rhombohedral In4Al3P3As4 (space group R3m), biaxial ε_∥ = -1%, (0001) plane; GFN1-xTB (tight binding); energy relative to the unstrained cell: 1.624 meV/atom; mean in-plane stress, positive in tension: -1.047 GPa
KSrCO3F (space group P-6m2), +2% biaxial strain in the (11-20) plane; PBE; energy relative to the unstrained cell: 2.827 meV/atom; mean in-plane stress, positive in tension: 1.548 GPa
LiZnP (space group F-43m), +2% biaxial strain in the (001) plane, other dimensions held; PET-OMAD-S (machine-learned potential); energy relative to the unstrained cell: 5.912 meV/atom; mean in-plane stress, positive in tension: 3.023 GPa
tetragonal MnRu2Al (space group I4/mmm), biaxial ε_∥ = -3%, (001) plane; PET-OMat-S (machine-learned potential); energy relative to the unstrained cell: 24.38 meV/atom; mean in-plane stress, positive in tension: -10.10 GPa
rock-salt PbSe, biaxial ε_∥ = -1.6%, (001) plane; PET-OMat-S (machine-learned potential); energy relative to the unstrained cell: 5.861 meV/atom; mean in-plane stress, positive in tension: -2.067 GPa
monoclinic Ge2BiSbTe5 (space group Cm), biaxial ε_∥ = -0.75%, (001) plane; r2SCAN; energy relative to the unstrained cell: 1.083 meV/atom; mean in-plane stress, positive in tension: -0.669 GPa
monoclinic W3Ge2Si4 (space group Cm), +2.25% (100) biaxial strain, out-of-plane dimension fixed; PET-OMat-S (machine-learned potential); energy relative to the unstrained cell: 21.32 meV/atom; mean in-plane stress, positive in tension: 10.05 GPa
high quartz (SiO2), biaxial ε_∥ = +2%, (0001) plane; Tersoff (force field); energy relative to the unstrained cell: 3.727 meV/atom; mean in-plane stress, positive in tension: 2.100 GPa
tetragonal CrCoAs (space group P4/nmm), +4.5% (001) biaxial strain, out-of-plane dimension fixed; PET-OMat-S (machine-learned potential); energy relative to the unstrained cell: 24.84 meV/atom; mean in-plane stress, positive in tension: 7.139 GPa
orthorhombic Sb2WO6 (space group Aea2), biaxial ε_∥ = -1%, (010) plane; PET-OMat-S (machine-learned potential) (remark: doubtful: it relaxed to a cell whose proportions differ from the given one's by over 8%); energy relative to the unstrained cell: 1.489 meV/atom; mean in-plane stress, positive in tension: -1.718 GPa
orthorhombic Ge3Si5 (space group Pmm2), biaxial ε_∥ = +4.5%, (001) plane; SevenNet-0 (machine-learned potential); energy relative to the unstrained cell: 31.51 meV/atom; mean in-plane stress, positive in tension: 5.003 GPa
monoclinic MgZnO2 (space group Cm), +2.4% strain along [010], no Poisson relaxation; rigid-ion Morse (force field); energy relative to the unstrained cell: 4.222 meV/atom; uniaxial stress, positive in tension: 4.667 GPa
monoclinic Ga3AlP4 (space group Cm), +3% (001) biaxial strain, out-of-plane dimension fixed; MACE-MPA-0 (machine-learned potential); energy relative to the unstrained cell: 22.27 meV/atom; mean in-plane stress, positive in tension: 5.353 GPa
rhombohedral MgGeTi2O6 (space group R3), biaxial ε_∥ = +3%, (11-20) plane; SevenNet-0+D3(BJ) (machine-learned potential); energy relative to the unstrained cell: 1.823 meV/atom; mean in-plane stress, positive in tension: 3.450 GPa
tetragonal Be12Ta (space group I4/mmm), +4.5% (100) biaxial strain, out-of-plane dimension fixed; CHGNet 0.3.0 (machine-learned potential); energy relative to the unstrained cell: 23.15 meV/atom; mean in-plane stress, positive in tension: 8.726 GPa
HgZnTe2 (space group R3m), +1% biaxial strain in the (11-20) plane; PET-OMat-S+D3(BJ) (machine-learned potential); energy relative to the unstrained cell: 1.508 meV/atom; mean in-plane stress, positive in tension: 0.756 GPa
tetragonal Sr2H2ClBr (space group P4mm), +4.5% [110]/[001] shear strain; PBEsol; energy relative to the unstrained cell: 3.200 meV/atom; shear stress: 1.181 GPa
Sr2HfSnO6 (space group I4/m), +3% biaxial strain in the (001) plane; PET-OMat-S (machine-learned potential); energy relative to the unstrained cell: 19.94 meV/atom; mean in-plane stress, positive in tension: 7.357 GPa
orthorhombic SnSiO4 (space group Cmmm), biaxial ε_∥ = -1%, (001) plane; SevenNet-0 (machine-learned potential); energy relative to the unstrained cell: 2.516 meV/atom; mean in-plane stress, positive in tension: -3.963 GPa
monoclinic ScInSi2O7 (space group C2), +2% (010) biaxial strain, out-of-plane dimension fixed; PBEsol; energy relative to the unstrained cell: 10.27 meV/atom; mean in-plane stress, positive in tension: 7.140 GPa
3C-SiC (space group F-43m), +2% (111) biaxial strain, out-of-plane dimension fixed; CHGNet 0.3.0 (machine-learned potential); energy relative to the unstrained cell: 11.92 meV/atom; mean in-plane stress, positive in tension: 8.784 GPa
monoclinic TiW (space group P2_1/m), +1.5% (001) biaxial strain, out-of-plane dimension fixed; EAM (force field); energy relative to the unstrained cell: 9.940 meV/atom; mean in-plane stress, positive in tension: 6.110 GPa
tetragonal HfO2, uniaxial strain ∥ [001]: +0.5%; PET-OMat-S (machine-learned potential); energy relative to the unstrained cell: 0.242 meV/atom; uniaxial stress, positive in tension: 1.319 GPa
tetragonal Y2PCl3 (space group P4/mmm), biaxial ε_∥ = -0.75%, (100) plane; PBEsol; energy relative to the unstrained cell: 1.750 meV/atom; mean in-plane stress, positive in tension: -1.333 GPa
AlSn (space group P-6m2), -4.5% uniaxial strain along [0001], other dimensions held; LDA (remark: doubtful); energy relative to the unstrained cell: 21.59 meV/atom
trigonal Se, biaxial ε_∥ = -1.6%, (10-10) plane; PET-OMat-S+D3(BJ) (machine-learned potential); energy relative to the unstrained cell: 1.683 meV/atom; mean in-plane stress, positive in tension: -0.693 GPa
Sn2GeSiO8 (space group Imm2), -3.6% biaxial strain in the (001) plane; SevenNet-l3i5+D3(BJ) (machine-learned potential); energy relative to the unstrained cell: 26.75 meV/atom; mean in-plane stress, positive in tension: -11.55 GPa
tetragonal Ba2FeNbO6 (space group P4/mmm), biaxial ε_∥ = +1.5%, (001) plane; PET-OMat-S (machine-learned potential) (remark: not the ground state); energy relative to the unstrained cell: 5.386 meV/atom; mean in-plane stress, positive in tension: 3.981 GPa
tetragonal Sr2TiSnO6 (space group I4/m), uniaxial strain ∥ [110]: +1%; SevenNet-0 (machine-learned potential); energy relative to the unstrained cell: 0.844 meV/atom; uniaxial stress, positive in tension: 2.066 GPa
BaPI (space group Cc), +2.4% biaxial strain in the (010) plane; PET-OMat-S (machine-learned potential); energy relative to the unstrained cell: 5.289 meV/atom; mean in-plane stress, positive in tension: 0.946 GPa
tetragonal CdAs2 (space group I4_122), biaxial ε_∥ = -1%, (001) plane; PBEsol+D3(BJ); energy relative to the unstrained cell: 0.974 meV/atom; mean in-plane stress, positive in tension: -0.624 GPa
monoclinic Fe2PdNiB2 (space group Cm), +2.25% [100]/[010] shear strain; PET-OMat-S (machine-learned potential); energy relative to the unstrained cell: 1.012 meV/atom; shear stress: 1.494 GPa